First-principles data

Crystal & Case & Theory & Remark & Isotropic hyperfine constant a(²⁵Mg) [MHz] & Anisotropic ²⁵Mg hyperfine coupling constant b (A∥ = a + 2b) [MHz] \\
\hline
Mg1 O1 & nickel dopant on a magnesium site (Ni_Mg), charge -1, spin 1/2, about D2h symmetry, nucleus: Mg with 6 O at 2.05 to 2.11 Å, 4.2 Å from the atom with the most spin, mean of 2 alike & PBEsol on HSE06 geometries & not a gapped ground state in this method; the isotropic part lacks core polarization & -2.42 & -0.20 \\